Calculated properties

non-crystalline Hf2Si2O5N2, reaction Hf-O + H2 → Hf-H + H-O of one molecule with one Hf-O bond, at one 2.33 Å bond picked as typical, with the attacked Hf bonded to 5 O and 2 N, and the leaving O to 1 Si and 2 Hf at angles of 87° and 108° to the bond, at the transition state by r2SCAN+rVV10 (remark: a learned potential made the glass; the attacked bond doesn't fully break) -> atoms-in-molecules (AIM) charge on the Hf undergoing attack 2.49 e, net atomic charge of the leaving O from Bader analysis -1.44 e, QTAIM charge of the molecule's attacking H atom -0.49 e, Bader charge q(H) of the transferred atom 0.53 e